* Ni2PdPt3Co2 (space group Pmm2), -2% biaxial strain parallel to (100): optB88-vdW density of states within about 0.2 eV of the Fermi level 1.492 states/eV per atom, spin polarisation near the Fermi level -66.76 %, largest spin moment on one atom 1.852 μB